Calculated properties

α-quartz silica (space group P3_221), Si-site As adjacent to O-site N (As_Si–N_O), charge +1, spin 1/2, about C1 symmetry, nucleus: As with 3 O at 1.68 Å and 1 N at 1.76 Å, part of the defect, 1.76 Å from the atom with the most spin by r²SCAN on HSE06 geometries (remark: the isotropic part lacks core polarization; in a test radical the isotropic part was over 25% off the all-electron value) => Fermi contact hyperfine constant of ⁷⁵As -102 MHz, axial component T of the As-75 hyperfine tensor (A∥ = a_iso + 2T) -3.69 MHz
monoclinic HfO2 (space group P21/c), S on O's site next to a vacancy of O, charge 0, on the O site with 3 Hf at 2.04 to 2.14 Å, atom: Hf with 5 O at 2.03 to 2.32 Å and 1 S at 2.36 Å, 2.2 Å from the defect by r²SCAN ΔSCF (remark: such values missed their lab check, which had only other elements; the frozen core may make Hf's shifts 10 to 20% too large) => Hf 4f XPS chemical shift relative to the defect-free host -1.05 eV, initial-state term of ΔE_B(Hf 4f) (defective minus perfect crystal) -0.48 eV, final-state term of the Hf 4f CLS (referenced to the defect-free bulk) -0.57 eV
initially bare bixbyite In2O3(111), after replacing 10.1 O per nm² by 2 F each, 1.78 nm² cell by rev-vdW-DF2//r²SCAN+rVV10 (remark: a rebuilt layer, which a real surface needn't reach) => ΔE_vac vs. the unmodified surface (referenced to the potential deep in the slab) 1.28 eV
Ge-terminated Si(001)-(2×1), clean apart from the reaction site, with Ge as the top atomic layer, reaction PH* → P* + H* (decomposition of an adsorbed fragment; the group's H moves to a surface Ge atom that is bonded to its site) bridging neighbouring atoms of two dimers in one row (Ge and Ge), 2.36 nm² surface cell by rev-vdW-DF2//r²SCAN+rVV10 (remark: not checked against measurements; the surface rearranged as it relaxed) => reaction energy to the product at the most stable site found -0.67 eV
wurtzite AlN (space group P63mc), vacancy of Al next to interstitial H, in its lowest form at each charge by hybrid DFT (HSE06) (remark: the spin is unsure; not checked against measurements) => thermodynamic transition level ε(0/-1) relative to the valence band maximum at a hydrostatic volumetric strain of -1.5% 1.859 eV, thermodynamic transition level ε(0/-1) relative to the valence band maximum at a hydrostatic volumetric strain of +1.5% 1.884 eV, (0/-1) charge transition level above the VBM at -2% biaxial strain in the (001) plane 2.104 eV, (0/-1) charge transition level above the VBM at +2% biaxial strain in the (001) plane 1.635 eV, (0/-1) charge transition level above the VBM at -1% strain under uniaxial stress along [100], most favorable defect orientation 1.923 eV, (0/-1) charge transition level above the VBM at +1% strain under uniaxial stress along [100], most favorable defect orientation 1.823 eV
clean (0001) surface of ruthenium, O atom (in ClMoO; bonded to Mo, and to Ru of the surface) of reacted MoOCl4 (split into ClMoO (on Ru) and 3 × Cl (on Ru)), 0.99 nm⁻² coverage by RPBE ΔSCF on r²SCAN+rVV10 geometries (remark: not checked against measurements; other products may be lower) => O 1s BE shift (after adding the work function of the surface without adsorbates, reference: O attached to Mo in MoOCl4 vapor) -4.22 eV
Ir (space group Fm-3m), free-standing 0.63 nm diameter [110] nanowire, 6 atoms per repeat by PBEsol + non-self-consistent spin-orbit coupling on rescaled r²SCAN geometries (remark: the relaxation wasn't fully converged; functionals differ widely on its moments) => DOS at E_F 1.86 states/(eV atom)
Sn_4/NH-TiN(111) (full NH layer on the next N sites), most stable cluster geometry obtained, surface reaction not included by DFT (PBEsol) (remark: the same calculation in r2SCAN+rVV10 missed its lab check; the program warned about an electronic state; an idealized termination) => E_bind per atom, free-atom reference (positive = stable) 2.72 eV